Simulation summary

Ti5HfSi6 [Pmmm, no. 47], at 10 GPa by PET-MAD-S 1.6 (machine-learned potential) → volume 13.9 Å3/atom